PdV8 (I4/mmm) | r2SCAN+SOC | density of states within about 0.2 eV of the Fermi level: 1.006 states/eV per atom
Ag3Pt (Pm-3m), uniaxial strain ∥ [111]: +1% | HSE | density of states within about 0.2 eV of the Fermi level: 0.252 states/eV per atom | mean Fermi velocity: 10.99 10⁵ m/s | energy relative to the unstrained cell: 0.619 meV/atom | uniaxial stress, positive in tension: 1.345 GPa
AgCa2Y (P4mm), fixed Ca2MgY cell | HSE | density of states within about 0.2 eV of the Fermi level: 0.993 states/eV per atom | mean Fermi velocity: 2.978 10⁵ m/s
AuCdNi2 (P4/mmm), under uniaxial strain of +1% in the [100] direction, other dimensions fixed | HSEsol+SOC | density of states within about 0.2 eV of the Fermi level: 0.332 states/eV per atom | mean Fermi velocity: 6.396 10⁵ m/s
C4Hf2TaW (I4/mmm) | rev-vdW-DF2 | density of states within about 0.2 eV of the Fermi level: 0.279 states/eV per atom
C54 titanium digermanide (Fddd) | GGA-PBEsol | density of states within about 0.2 eV of the Fermi level: 0.355 states/eV per atom | Drude plasma energy (mean over directions): 4.888 eV | resistivity times mean free path, ρλ (mean over directions): 14.08 10⁻¹⁶ Ω m²
AgPd2Zn (P4/mmm) | r²SCAN | density of states within about 0.2 eV of the Fermi level: 0.227 states/eV per atom | Drude plasma energy (mean over directions): 6.582 eV | Drude plasma energy (in the basal plane): 6.555 eV | Drude plasma energy (along c): 6.635 eV | resistivity times mean free path, ρλ (mean over directions): 12.11 10⁻¹⁶ Ω m² | resistivity times mean free path, ρλ (in the basal plane): 12.34 10⁻¹⁶ Ω m²
AlCaRhSi2 (I-4m2) | GGA-PBEsol | density of states within about 0.2 eV of the Fermi level: 0.304 states/eV per atom | shear modulus (Hill average): 64.88 GPa | Young's modulus (Hill average): 163.7 GPa | elastic constant C11: 176.5 GPa | elastic constant C12: 66.38 GPa | elastic constant C13: 81.41 GPa
CuGa2LaZn (I-4m2) | HSE | density of states within about 0.2 eV of the Fermi level: 0.326 states/eV per atom | shear modulus (Hill average): 52.56 GPa | Young's modulus (Hill average): 129.3 GPa | elastic constant C11: 161.5 GPa | elastic constant C12: 26.62 GPa | elastic constant C13: 54.51 GPa
niobium gallium carbide MAX phase | HSE | density of states within about 0.2 eV of the Fermi level: 0.354 states/eV per atom
WC-type molybdenum phosphide, shear strain of +1.2% between the [11-20] and [0001] directions | GW (G₀W₀@PBEsol) | density of states within about 0.2 eV of the Fermi level: 0.406 states/eV per atom | mean Fermi velocity: 6.258 10⁵ m/s
ZrTaSnS6 (P3m1), at 1 GPa | HISS | density of states within about 0.2 eV of the Fermi level: 0.221 states/eV per atom
AsAuC2Hf4 (P-6m2) | optB88-vdW | density of states within about 0.2 eV of the Fermi level: 0.435 states/eV per atom
dititanium nitride (Ti2N) (P63/mmc) | LDA | density of states within about 0.2 eV of the Fermi level: 1.097 states/eV per atom
InGa2Si (Pmmm) | TM (remark: doubtful: the k-mesh, or the interpolation on it, may be too coarse) | density of states within about 0.2 eV of the Fermi level: 0.427 states/eV per atom | mean Fermi velocity: 9.460 10⁵ m/s
NbTa7 (P4/mmm) | SOGGA | density of states within about 0.2 eV of the Fermi level: 1.349 states/eV per atom